Compound & Space group & System & Method & Remark & Result \\
\hline
PbZrO$_{3}$ (lead zirconate) & Pbam, no. 55 & Cd substituting for Pb ($\mathrm{Cd_{Pb}}$), at the 4h position with 8 O nearest neighbours, average bond length 2.73 Å & r2SCAN & this charge state isn't settled & cadmium Bader net charge at a total defect charge of 0 1.30 e; cadmium Bader net charge at a total defect charge of -2 0.16 e \\
CdF$_{2}$(111) & - & top Cd atom (originally bonded to 7 F) carrying 1 hfac (the surface has 1 F fewer), 1.50 nm² surface cell & r²SCAN+rVV10 & - & QTAIM charge of the Cd atom 1.52 e; total Bader charge on the ligands -0.77 e; outward relaxation of the Cd atom 0.13 Å; shortest Cd-surface bond distance, d$_{min}$ 2.30 Å; remaining surface coordination of the Cd atom, ligands excluded 6 \\
α-GeTe & R3m & Cd on Ge's site & r²SCAN+rVV10 & - & cadmium Bader net charge at a total defect charge of 0 0.61 e \\
ZrO2 & Pca21 & Cd on Zr's site & r2SCAN & this charge state isn't settled & cadmium Bader net charge at a total defect charge of +1 1.40 e \\
ZnInGaO$_{4}$ (indium gallium zinc oxide) & R3m, no. 160 & Cd substituting for Ga ($\mathrm{Cd_{Ga}}$) & r2SCAN & - & cadmium Bader net charge at a total defect charge of -1 1.27 e \\
Cd_W in free-standing monolayer 2H-WSe$_{2}$ & - & - & HSE06 & such sites, shapes and spins missed their lab check & Bader charge on Cd (q = -1) 0.82 e; nearest-neighbor distance of the Cd atom (to Se) in the -2 charge state 2.70 Å; Bader charge on Cd (q = -2) 0.83 e \\